a mean-field microkinetic model on optB88-vdW//rev-vdW-DF2 (worse than guessing on published processes) run on PtSi growth on Si-terminated PtSi(011) (unit cell with b < a < c) by thermal ALD with PtCl2(CO)2, Si2Cl6 and H2 dosed in that order, doses: 10 Pa for 2 s then 100 Pa for 10 s then 100 Pa for 10 s, with 5 s purges (remark: this model missed its lab check; growth from the precursor alone may be false; the model has no sink for the precursor's carbon, so any that stays limits growth; some by-products' volatility is assumed; saturation is unsure, as dense layers rebuild the surface; no growth of PtSi, with solid C favoured; that may be false, as this functional puts deposition too far uphill; not yet steady) finished: net growth per cycle (GPC) of Pt at 100 °C = 0.00 atoms/nm², net growth per cycle (GPC) of Si at 100 °C = 0.00 atoms/nm²